Calculated properties

1. CsBrF4 (space group Immm): r²SCAN formation enthalpy -1.8 eV/atom
2. Sc3AgGa3 (space group C2/m): r²SCAN formation enthalpy -0.6 eV/atom
3. FrNiO2 (space group C2/m): r2SCAN+U formation enthalpy -1.2 eV/atom
4. C5H12CuN2O4 (space group P-1): r2SCAN+rVV10 formation enthalpy -0.3 eV/atom
5. Rb2BiNpSe4 (space group P2/m): r2SCAN+rVV10 formation enthalpy -1.4 eV/atom
6. pseudobrookite Fe2TiO5: r2SCAN+U formation enthalpy -2.3 eV/atom [experimental value: formation enthalpy -1753.5 kJ/mol (pseudobrookite, 298 K)]
7. Fe2SbSe3 (space group Pm): r²SCAN formation enthalpy -0.2 eV/atom
8. TaNb4Si3 (space group I4/mcm): r²SCAN formation enthalpy -0.7 eV/atom
9. Sr3AlSbO7 (space group I4mm): r²SCAN formation enthalpy -2.8 eV/atom
10. Co2RuInN (space group P4/mmm): r²SCAN formation enthalpy 0.0 eV/atom
11. Ag2SeO3 (space group P21/c): r²SCAN formation enthalpy -0.6 eV/atom [experimental value: formation enthalpy -365.44 kJ/mol]
12. GdAlH6 (space group R-3m): r²SCAN formation enthalpy -0.4 eV/atom
13. La5In2Si2 (space group Cmce): r²SCAN formation enthalpy -0.6 eV/atom
14. Y8MgS4 (space group I4/m): r2SCAN+rVV10 formation enthalpy -1.4 eV/atom
15. Zr2AlSi3 (space group Amm2): r²SCAN formation enthalpy -0.6 eV/atom
16. Cu6WSiS8 (space group P63mc): r²SCAN formation enthalpy -0.5 eV/atom
17. Ba2CuGe2Si (space group Fmmm): r²SCAN formation enthalpy -0.6 eV/atom
18. LaFeBC (space group P4/nmm): r²SCAN formation enthalpy -0.2 eV/atom
19. NaCaCrCl6 (space group P-31c): r2SCAN+U+rVV10 formation enthalpy -2.0 eV/atom
20. Ba2Sr3Ag4 (space group P21/c): r²SCAN formation enthalpy -0.2 eV/atom
21. C14H12O2 (space group P-1): r2SCAN+rVV10 formation enthalpy -0.1 eV/atom
22. CrCo2Ru (space group P4/mmm): r²SCAN formation enthalpy 0.1 eV/atom
23. Na2Nb4O11 (space group Cc): r²SCAN formation enthalpy -2.8 eV/atom
24. Ba3Sr2Ag3 (space group Cmcm): r²SCAN formation enthalpy -0.2 eV/atom
25. Bi2PtO4 (space group P4/ncc): r²SCAN formation enthalpy -1.1 eV/atom
26. Nb2Se3 (space group C2/m): r2SCAN+rVV10 formation enthalpy -1.0 eV/atom
27. CuPtF6 (space group Cc): r2SCAN+U formation enthalpy -1.7 eV/atom
28. GdTbCl6 (space group C2): r2SCAN+rVV10 formation enthalpy -2.6 eV/atom
29. Ag2Cu2F5 (space group Imma): r2SCAN+U formation enthalpy -1.4 eV/atom
30. Zr3Nb2Ga3 (space group P63/mcm): r²SCAN formation enthalpy -0.6 eV/atom
31. Y2MgCo9 (space group R3m): r²SCAN formation enthalpy -0.1 eV/atom
32. MgPt2Au (space group I4/mmm): r²SCAN formation enthalpy -0.5 eV/atom